{"formula": "GaPOS3", "sg": "P1", "case": "Cl_O, 25% Cl substitution", "xc": "DFT-r2SCAN", "total spin moment per cell [μ_B]": 1, "highest spin moment of any atom [μ_B]": 0.253}
{"formula": "Ba2SrSb2", "sg": "P-3m1", "xc": "SevenNet-0 (machine-learned potential)", "lowest Γ-point phonon frequency excluding acoustic modes (imaginary reported as negative) [cm^-1]": 45.80}
{"formula": "Sn2SiGe2", "sg": "Cm", "case": "P_Ge (next to 1 Ge, 1 Si and 2 Sn), 12.5% P substitution", "xc": "rev-vdW-DF2", "electronic DOS in a window of about ±0.4 eV centered on the Fermi energy [states/eV per atom]": 0.241}
{"formula": "Y2ScAlO6", "sg": "C2/m", "case": "P_O (3-fold site), 1 out of 36", "xc": "DFT-HSE06", "cell parameter a [Å]": 9.437, "b lattice parameter [Å]": 5.404, "cell length c [Å]": 5.396, "doped-site bond distance d_avg, averaged over the 3 nearest neighbours [Å]": 2.431, "relative change in volume per atom [%]": 2.903}
{"formula": "K2PbSSe", "sg": "P21/m", "case": "(010) surface, 4.3 Å slab", "xc": "DFT-PBEsol", "E_vac − E_CBM [eV]": 1.72}
{"formula": "Mo4IrPt2Ni", "sg": "Amm2", "xc": "optPBE-vdW", "V/N [A^3/atom]": 15.0}
{"formula": "A15 Mo3Si", "case": "Li_Si, 1 out of 8", "xc": "DFT-PBEsol", "electronic DOS in a window of about ±0.4 eV centered on the Fermi energy [states/eV per atom]": 0.471}
{"formula": "BaVS3", "sg": "C2221", "xc": "DFT-r2SCAN", "electronic DOS in a window of about ±0.2 eV centered on the Fermi energy [states/eV per atom]": 0.337, "spin polarization P close to the Fermi level [%]": 78.72, "highest spin moment of any atom [μ_B]": 1.025}
{"formula": "Hf2TaNbCr2N6", "sg": "C2", "xc": "MS1", "remark": "doubtful: it includes the strain energy of another functional's geometry", "HfNbCrN3–HfTaCrN3 mixing energy (C2/m endmembers as reference) [meV atom⁻¹]": -2.718}
{"formula": "La3AuGa3Ge2", "sg": "P31m", "case": "Cd_Au, 1 out of 6", "xc": "DFT-HSE06", "remark": "doubtful: it includes the strain energy of another functional's geometry", "substitution energy [eV]": 0.95}
{"formula": "TiIrGe", "sg": "Pnma", "xc": "BEEF-vdW", "electronic DOS in a window of about ±0.4 eV centered on the Fermi energy [states/eV per atom]": 0.694}
{"formula": "Ba2BiTaO6", "sg": "C2/m", "case": "Rb substituting for Ba, 1 in 8", "xc": "DFT-HSE06", "remark": "doubtful: it includes the strain energy of another functional's geometry", "substitution energy [eV]": 3.87}
{"formula": "orthorhombic PtSi", "sg": "Pnma", "xc": "r2SCAN+SOC", "electronic DOS in a window of about ±0.4 eV centered on the Fermi energy [states/eV per atom]": 0.235}
{"formula": "MgCd4S2Te3", "sg": "R3m", "case": "(11-20) surface, 4.4 Å slab", "xc": "DFT-r2SCAN", "surface formation energy [J/m²]": 0.25}
{"formula": "BeZn2CdSeTe3", "sg": "Cm", "xc": "DFT-HSE06", "V/N [A^3/atom]": 27.2}
{"formula": "MgHgTe2", "sg": "P-4m2", "case": "neutral V_Mg, 32 atoms per supercell, pure elements as reference", "xc": "DFT-r2SCAN", "remark": "doubtful", "E_form [eV]": 3.64}
{"formula": "Sr2CaPd3Sb4", "sg": "P-4m2", "case": "neutral Sb_Pd (5-fold site), 30-atom host supercell", "xc": "SOGGA11", "electronic DOS in a window of about ±0.4 eV centered on the Fermi energy [states/eV per atom]": 0.418}
{"formula": "ZrS2", "case": "vanadium dopant on a Zr site in a sheet, 6.25% V substitution", "xc": "DFT-HSE06", "total spin moment per cell [μ_B]": 1, "highest spin moment of any atom [μ_B]": 1.001}
{"formula": "SmPdZn", "sg": "P-62m", "xc": "DFT-PBEsol", "cell parameter a [Å]": 7.140, "cell length c [Å]": 4.063, "mass per unit volume [g/cc]": 8.948, "mean nearest-neighbour (NN) spacing [Å]": 2.781, "shortest interatomic distance [Å]": 2.650}
{"formula": "Zr3RuLiZn", "sg": "I4/mmm", "xc": "PET-OMAD-S (machine-learned potential)", "V/N [A^3/atom]": 17.5}
{"formula": "Sr5Ge2Sb", "sg": "Fmmm", "case": "neutral V_Ge, 32 atoms per supercell, pure elements as reference", "xc": "DFT-PBEsol", "E_form [eV]": 2.37}
{"formula": "Hg3Zn2Te5", "sg": "R3m", "case": "(11-20) surface, 4.5 Å slab", "xc": "N12", "E_vac − E_CBM [eV]": 3.29}
{"formula": "Ba5Sr5Mg2", "sg": "C2/m", "case": "neutral V_Sr (12-fold site), 36 atoms per supercell, pure elements as reference", "xc": "mBEEF", "remark": "doubtful: it includes the strain energy of another functional's geometry", "E_form [eV]": 0.89}
{"formula": "Ti2NiAl3", "case": "(10-10) film, about 9 Å thick (on the ordered crystal's own axes), with Cu for the outermost Al", "xc": "DFT-HSE06", "computed band gap [eV]": 0.00}
{"formula": "Y2PdGa", "sg": "P4/mmm", "case": "(110) surface, 9.9 Å film", "xc": "N12", "computed band gap [eV]": 0.00}
{"formula": "Sr2TiPtO6", "sg": "I4/m", "xc": "DFT-r2SCAN", "remark": "doubtful", "hole eff. mass (directional harmonic avg.) [m_0]": 1.835}
{"formula": "MoPt2Ag", "sg": "P4/mmm", "case": "(110) surface, 7.9 Å slab", "xc": "DFT-HSE06", "E_vac − EF [eV]": 4.71}
{"formula": "Li3ClI2", "sg": "Imm2", "xc": "PET-OMat-S (machine-learned potential)", "compression modulus [GPa]": 17}
{"formula": "CaAu2Si2", "sg": "I4/mmm", "xc": "r2SCAN+SOC", "electronic DOS in a window of about ±0.4 eV centered on the Fermi energy [states/eV per atom]": 0.278}
{"formula": "Eu2CoRu3Si4", "sg": "C222", "xc": "DFT-r2SCAN", "EuRu2Si2–EuCo2Si2 mixing energy (I4/mmm endmembers as reference) [meV atom⁻¹]": 6.526, "VRH Poisson's ratio": 0.219, "longitudinal wave speed cL in a polycrystal [km/s]": 5.316, "aggregate shear-wave velocity VS [km/s]": 3.189, "Debye temperature (elastic) [K]": 409.4}
{"formula": "RbLiCd3O4", "sg": "Cm", "xc": "DFT-PBEsol", "hole eff. mass (directional harmonic avg.) [m_0]": 0.734, "modulus of rigidity (Hill average) [GPa]": 26.31, "E_VRH [GPa]": 70.55, "VRH Poisson's ratio": 0.341, "longitudinal wave speed cL in a polycrystal [km/s]": 4.275}
{"formula": "RhNiSi2Ge2", "sg": "Cm", "xc": "MACE-MPA-0 (machine-learned potential)", "RhNiSi4–RhNiGe4 mixing energy (R-3m endmembers as reference) [meV atom⁻¹]": 29.99}